Calculated properties

| crystal | system | theory | remark | shortest bond from adsorbate N to surface W [Å] | shortest bond from adsorbate Hf to surface O [Å] | largest adsorption-induced change in Hf-N bond length [Å] | largest adsorption-induced change in C-N bond length [Å] | largest adsorption-induced change in C-H bond length [Å] |
|---|---|---|---|---|---|---|---|---|
| Hf(NMe2)4 adsorbed on W(110), with half a layer of O in threefold hollows (2×1) | coverage 0.88 per nm², intact | r2SCAN+rVV10 | partly dissociated, with a bond stretched by over 18%; at best metastable, as a reacted form is lower in r2SCAN+rVV10 | 2.30 | 2.20 | 0.441 | 0.045 | -0.011 |